First-principles data

ωB97X-D3(BJ) predicts that gaseous AgI⁻ (doublet, anion of: silver monoiodide) has a Ag-I distance of 2.711 Å.